DFT results

compound & space group & method & remark & result \\
\hline
PdPt2Te2 & P-1 & r2SCAN meta-GGA & - & states at the Fermi level per eV per atom of its element (Pd 4d) 0.27; states at the Fermi level per eV per atom of its element (Pt 5d) 0.32; states at the Fermi level per eV per atom of its element (Te 5s) 0.044; states at the Fermi level per eV per atom of its element (Te 5p) 0.37 \\
SnAl$_{4}$Au$_{3}$Y$_{2}$ & P$\bar{4}$m2 & r2SCAN meta-GGA & metallic, and in good metals electrons carry most of the heat & bulk over shear modulus 2.83; longitudinal sound speed 4.28 km/s; transverse sound speed 2.10 km/s; mean sound speed 2.36 km/s; Debye temperature 258 K; minimum lattice thermal conductivity 0.64 W/(m K) \\